Simulation summary

- *Hf(CH3)2 → *Hf(CH2)(CH3) + *H on the Hf/N-terminated HfN(100) facet: rev-vdW-DF2 (remark: the program warned about an electronic state; the barrier may be too low, as DFT didn't follow the whole path) C-H distance in the transition state (breaking bond) 1.57 Å, magnitude of the transition state's imaginary frequency (rigid slab) 1165 cm-1, net Bader charge on the adsorbate in the transition state -0.39 e, zero-point correction to the forward barrier -0.13 eV
- the reaction SiH2F2* → SiHF2* + H* on Mo/Si-terminated tetragonal MoSi2(110): RPBE//rev-vdW-DF2 (remark: it probably has a faster way to split) activation barrier from the adsorbed reactant 0.06 eV, energy of the transition state relative to the gas-phase reactant -0.50 eV
- an adlayer of atomic N on Ni/Si-terminated NiSi(111), 1.16 nm² cell: rev-vdW-DF2 (remark: not checked against measurements; the surface itself rearranges; lies above a mixture of thinner and denser layers in rev-vdW-DF2) mean formation energy per adsorbate (8.6 per nm², against N2(g)) -0.62 eV, mean formation energy per adsorbate (12.1 per nm², against N2(g)) -0.53 eV
- bcc Mo asymmetric Σ27 35.4° (1 -4 1)/(-11 -4 5) grain boundary with interstitial C, MLIP stability rank 3/67 (rank 1 most stable), solute coverage 0.79 atoms/nm²: r²SCAN (remark: not checked against measurements) segregation energy from its most stable site in bulk Mo (negative if bound) -2.38 eV
- amorphous HfO2 with 6.7 OH/nm², reaction O-H* + Hf(NMe2)4 → O-Hf(NMe2)3* + HNMe2 (Hf(NMe2)4 = tetrakis(dimethylamido)hafnium) at a full inhibitor layer of hexafluoroacetylacetone (enol) (bound by Hhfac + OH* → C5HO2F6* + H2O; 2.5 per nm²), lateral cell area 1.19 nm², under 10 Pa of gas: transition-state theory on r2SCAN+rVV10 (remark: not checked against measurements; a surface atom is drawn up, over an unknown barrier; an unconfirmed saddle; one patch of a glass that a learned potential made; with estimated vibrations) Arrhenius activation energy of the reaction from the adsorbed state (250 °C) 2.08 eV, log10 of the prefactor of the reaction from the adsorbed state in s⁻¹ (250 °C) 9.9, log10 of the rate constant of the reaction from the adsorbed state in s⁻¹ (250 °C) -10.1, log10 of the reverse rate constant in s⁻¹ (250 °C) 8.8, log10 of the reaction probability per collision (250 °C) -23.8
- SiMe3(NMe2) adsorbed on Si0.5Ge0.5(100)-(2×1), with one H on each dimer atom, coverage 0.82 per nm², intact: r2SCAN+rVV10 (remark: one random arrangement of the alloy) deformation energy of the surface 0.00 eV, deformation energy of the adsorbate 0.02 eV, interaction energy of the deformed adsorbate and surface -0.49 eV, nonlocal dispersion term of the adsorption energy -0.35 eV
- SiO2 on Si(001) (model 3), Si dangling bond (backed by three Si, a model of the Pb1 centre) (charge +1; 1.4 Å into the Si from the interface; nearest its centre are Si at 0.0 Å, Si at 2.3 Å and Si at 2.3 Å) in a stack: PBEsol on HSE06 geometries (remark: atoms' shifts narrowly missed their lab check; one small model of the interface) initial-state Si 2p binding-energy shift caused by the defect (one atom 3.3 Å from the defect's centre) 0.51 eV, initial-state O 1s binding-energy shift caused by the defect (mean over 2 atoms 3.3 Å from the defect's centre) 0.48 eV, initial-state O 1s binding-energy shift caused by the defect (one atom 3.6 Å from the defect's centre) 0.40 eV, initial-state Si 2p binding-energy shift caused by the defect (one atom 3.7 Å from the defect's centre) 0.35 eV, initial-state Si 2p binding-energy shift caused by the defect (one atom 3.8 Å from the defect's centre) 0.39 eV, initial-state O 1s binding-energy shift caused by the defect (one atom 3.8 Å from the defect's centre) 0.35 eV
- clean bixbyite In2O3(111), reaction In* + 3 H(Me2amd)(g) → In vacancy holding 3 H + In(Me2amd)3(g) (Me2amd = N,N'-dimethylacetamidinate) at a top In atom (originally bonded to 5 O), cell area 1.78 nm²: ωB97M-V//r2SCAN+rVV10 (remark: r2SCAN+rVV10 missed its lab check on which materials etch) overall reaction energy per atom removed 0.02 eV
- Al(CH3)2F on the Al/Rh-terminated (110) surface of RhAl: detailed balance with unit sticking on rev-vdW-DF2 (remark: this method missed its lab check on binding energies) log10 of the desorption rate constant in s⁻¹ (200 °C) 0.9, log10 of the desorption rate constant in s⁻¹ (300 °C) 3.9, log10 of the desorption rate constant in s⁻¹ (400 °C) 6.0
- amorphous oxide with a metal composition of In:Ga:Zn = 2:1:3, In atom (bonded to 5 O; 3.21 Å from the defect) at interstitial H (charge -1; as a hydroxyl; nearest metals Zn at 2.5 Å, Zn at 2.5 Å, Zn at 2.6 Å, In at 2.7 Å and In at 2.7 Å): HSE06 on r2SCAN geometries (remark: such values missed their lab check, which had only other elements; a learned potential made the glass; metals trap two of the electrons, and in HSE06 such forms are almost never as stable as charge +1; includes a lasting rearrangement of the glass) quadrupole coupling C_Q of ¹¹⁵In 300 MHz
- decomposition step of surface-bound cyclic CCHCH2CHCHCH to cyclic CCHCHCHCHCH plus adsorbed H on Co(0001): optB88-vdW//rev-vdW-DF2 (remark: the same calculation in rev-vdW-DF2 missed its lab check) activation barrier from the adsorbed reactant 0.76 eV
- the aqueous oxidation of the Si-H bond of Si(OH)F2-H by H2O2, 3 further explicit waters, etchant at 1 mol/L, multistep oxidation: PBE0-D3(BJ)/SMD//B3LYP-D4 (remark: this method missed its lab check) Gibbs energy barrier at 25 °C (largest rise from the reactants or any minimum reached first) 79.9 kJ/mol, log10 of the Eyring rate per bond in s⁻¹ (25 °C, 1 mol/L of etchant) -1.2
- RuCl2(CO)3* → RuCl(CO)3* + Cl* on Ru(0001): harmonic transition-state theory on optB88-vdW//rev-vdW-DF2 (remark: the same calculation in rev-vdW-DF2 missed its lab check on barriers; it probably has a faster way to split; further bonds break past the saddle) log10 of the forward rate constant in s⁻¹ (200 °C) 12.0, log10 of the forward rate constant in s⁻¹ (300 °C) 12.0, log10 of the forward rate constant in s⁻¹ (400 °C) 12.1, log10 of the backward rate constant in s⁻¹ (300 °C, per site at unit coverages) 6.5, log10 of the reaction probability per collision from the gas (300 °C) 0.0
- aqueous cleavage of the Si-O bond of SiF3-OB(OH)3⁻ (a cluster model of borosilicate glass) by water (helped by H3PO4), 3 added explicit waters, c(etchant) = 1 mol/L, along the associative path: ωB97M-V/C-PCM//B3LYP-D4 (remark: this method missed its lab check) Gibbs energy barrier at 25 °C (largest rise from the reactants or any minimum reached first) 32.1 kJ/mol, log10 of the Eyring rate per bond in s⁻¹ (25 °C, 1 mol/L of etchant) 7.2
- free-standing SnO2(110) thin film (rutile, P42/mnm, 4 cation layers), (2×1) surface cell of 43 Å², 2 HCl adsorbed per side: one-shot HSE06 on r2SCAN+rVV10 orbitals and geometries (remark: not checked against measurements; sensitive to the arrangement of H; the k-mesh can miss a band edge) ionisation energy (mean of both faces) 7.85 eV
- bare Cu(111), C atom (bonded to H, O and C) of intact adsorbed benzaldehyde, coverage 1.14 per nm²: r2SCAN+rVV10 bond length C-H 1.11 Å, bond length C-O 1.27 Å, bond length C-C 1.44 Å, height above the adsorbate-free surface's top heavy atom 2.1 Å
- N on O's site in amorphous InGaZnO4, at an O site originally bonded to Zn at 1.97 Å, Ga at 2.01 Å, In at 2.11 Å, In at 2.54 Å: HSE06 (remark: a learned potential made the glass; not checked against measurements, and a related check on crystals missed; the RPA puts such levels lower in energy; one site in one model) transition level below conduction band (+1/-1) 0.85 eV
- gas-phase reaction e + Se(SH)2 → SH⁺ + Se(SH) + 2e: r2SCAN-D4//ωB97X-D3(BJ) (remark: not checked against measurements) thermochemical threshold energy at 0 K 12.48 eV
- ZrSiO4 (I41/amd, tetragonal), substitutional lanthanum impurity at the silicon site (LaSi): r²SCAN (remark: the spin is unsure) unpaired electrons (charge +3) 2, unpaired electrons (charge +1) 0.0, unpaired electrons (charge 0) 1, unpaired electrons (charge -1) 0.0, local moment on the La atom (charge +3, in its PAW sphere) 0.12 μB
- the gas-phase ion-pair formation e⁻ + InMe(OSiH3) → In(OSiH3)⁺ + CH3⁻ + e⁻: r2SCAN-D4//ωB97X-D3(BJ) (remark: not checked against measurements) thermochemical threshold energy at 0 K 9.75 eV
- neutral loss of H2O on electron ionization of gaseous WCl5(OH2) (products: WCl5⁺ + H2O + 2 e⁻): B2GP-PLYP-D3(BJ)//ωB97X-D3(BJ) (remark: not checked against measurements) thermochemical threshold energy at 0 K 9.02 eV
- gas-phase reaction Al(CH3)Br2 → AlBr + CH3Br: optB88-vdW//PBE0-D3(BJ) (remark: not checked against measurements) reaction enthalpy at 298 K 259.0 kJ/mol
- wurtzite ZnO(10-10) with 6.0 H/nm² adsorbed on the bare surface, reaction H(g) → H(surface), cell area 1.34 nm²: r2SCAN+rVV10 (remark: not checked against measurements) mean reaction energy (from zero up to this coverage) -2.57 eV
- the gas-phase ion-pair formation e⁻ + CuH(vtms) → CuH⁻ + SiMe3(vinyl)⁺ + e⁻, vtms: vinyltrimethylsilane: B2GP-PLYP-D3(BJ)//ωB97X-D3(BJ) (remark: not checked against measurements) thermochemical threshold energy at 0 K 10.16 eV
- gas-phase dissociative ionization e⁻ + Si(nPr)F3 → SiF3⁺ + nPr + 2 e⁻: PBE0-D3(BJ)//ωB97X-D3(BJ) (remark: not checked against measurements) thermochemical threshold energy at 0 K 13.27 eV
- Al(CH3CH(CH2)CH3)Br2(ads) on Al3Ti(110) with outermost Al layer: RPBE//rev-vdW-DF2 (remark: the same calculation in rev-vdW-DF2 missed its lab check on binding energies) harmonic free energy of adsorption at 10 Pa (200 °C) 0.61 eV, harmonic free energy of adsorption at 10 Pa (300 °C) 0.89 eV, harmonic free energy of adsorption at 10 Pa (400 °C) 1.17 eV
- amorphous Ga-Zn-O with Ga:Zn = 2:1, Zn atom (bonded to 5 O; 3.71 Å from the defect) at an O vacancy holding one H (charge +1; as H on metal; the missing O was bonded to 2 Ga and 1 Zn; nearest metals Ga at 1.8 Å, Zn at 2.2 Å, Ga at 2.8 Å, Ga at 3.1 Å and Ga at 3.3 Å): HSE06 on r2SCAN geometries (remark: such values missed their lab check; a learned potential made the glass) quadrupole coupling C_Q of ⁶⁷Zn 22.3 MHz
- WC (P-6m2, hexagonal), randomly located tungsten vacancy defects (V_W), W-site fraction 12%, overall site fraction 5.9/100: PBEsol (remark: some light atoms bonded to each other) density of states at the Fermi level 0.29 states/(eV atom)
- helium–rhenium neutral-atom pair in isolation, lowest-energy electronic solution found, vs. two non-interacting atoms: scalar-relativistic MP2 (remark: not checked against measurements; lacks spin-orbit coupling, which matters here) interaction energy (1.2 Å apart) 8.742 eV, interaction energy (1.3 Å apart) 6.151 eV, interaction energy (1.4 Å apart) 4.654 eV, interaction energy (1.5 Å apart) 3.438 eV, interaction energy (1.6 Å apart) 2.567 eV, interaction energy (1.8 Å apart) 1.554 eV
- In3AlAs4 (P-43m, cubic), substitutional magnesium impurity at the aluminum site (MgAl), ordered alloy, at the chemical-potential limit that minimizes the defect formation energy, μ_Mg = -1.26 eV and μ_Al = -1.15 eV referenced to the elements: r2SCAN+rVV10 with HSE06 band edges (remark: not checked against measurements) formation energy with Fermi level at valence band top (charge -1) 0.95 eV, formation energy with Fermi level in mid gap 0.43 eV
- α-cristobalite SiO2(101) with 4.9 single silanols per nm², reaction O-SiH(NMe2)2* + OH → O-Si(NMe2)2* + H2O (hydrogen abstraction by a radical; following O-H* + SiH(NMe2)3 → O-SiH(NMe2)2* + HNMe2; the grafted Si is bonded to one O of the surface), 1.63 nm² cell: r2SCAN+rVV10 change in the cell's outward dipole (after the step, with any gaseous product gone, from the surface before the step) -0.04 e Å
- amorphous In-Ga-O with In:Ga = 1:2, O atom (bonded to 1 In and 2 Ga; 3.27 Å from the defect) at an O vacancy (charge 0; the missing O was bonded to 4 In; nearest metals In at 1.9 Å, In at 2.1 Å, In at 2.2 Å, Ga at 3.3 Å and In at 3.6 Å): r²SCAN (remark: not checked against measurements; a learned potential made the glass; with the core hole its sign may differ) initial-state O 1s binding-energy shift (relative to its element's mean in the defect-free film) 0.09 eV, initial-state O 1s binding-energy shift (relative to the same atom without the defect) -0.06 eV